{"compound": "gaseous CuCl(NCMe)⁻", "system": "doublet, anion of: (acetonitrile)chlorocopper", "method": "ωB97X-D3(BJ)", "ZPE correction [eV]": 1.242, "lowest normal-mode frequency (harmonic) [1/cm]": 41, "ω_max (harmonic) [1/cm]": 3120}
{"compound": "gaseous TiCl(OH)", "system": "name: chloro(hydroxo)titanium", "method": "ωB97X-D3(BJ)", "ZPE correction [eV]": 0.374}